First-principles data

1. Mg2Ta3O8 [C2/m]: GGA-PBEsol (remark: doubtful: a missing or small moment may come from starting with too little spin, or none) formation energy -2.65 eV per atom